Within DFT (LDA), V2W (I4/mmm) is found to have a D(E) averaged from about 0.4 eV below to about 0.4 eV above E_F of 1.187 states/eV per atom. A (010) surface slab of Ag2AlMn2S6 (slab thickness of about 10 Å, indexed in the ordered cell, S atoms nearest the surface replaced with Se) was studied in DFT-HSE06 (remark: doubtful: the cells may be in different spin or electronic states, so their differences needn't come from the stated change), where its IP equals 6.3 eV. Within DFT-HSE06, a (010)-oriented Mo2V3W3 surface (#71) (10.9 Å slab) is found to have a work function of 4.9 eV. A titanium-for-yttrium substitution (site 1 of 3) in In2N7Sc2Y3 (#160) (on 1 of 9 sublattice sites) was studied in DFT-r2SCAN, where its energy of substitution equals 0.8 eV.